Calculated properties

compound & case & method & remark & standard-state Gibbs free energy change (25 °C) [kJ mol⁻¹] \\
\hline
the aqueous conversion of [Cu(C2F3O2)(H2O)5]⁺ (octahedral, doublet, ligand bound by 1 carboxyl O) to [Cu(C2F3O2)(H2O)4]⁺ (square pyramidal, doublet, ligand bound by 1 carboxyl O) & balanced by liquid water; ligand, in any protonation state: trifluoroacetate & ωB97M-V/SMD//B3LYP-D4 with no outer waters & not checked against measurements & 1.7 \\
aqueous conversion of [Co(SO4)2(H2O)4]²⁻ (octahedral, quartet, ligand bound by 2 sulfuryl O) to [Co(SO4)2(H2O)3]²⁻ (square pyramidal, quartet, ligand bound by 2 sulfuryl O) & balanced by liquid water; ligand, in any protonation state: sulfate & ωB97M-V/SMD//B3LYP-D4 with no outer waters & not checked against measurements & 18.8 \\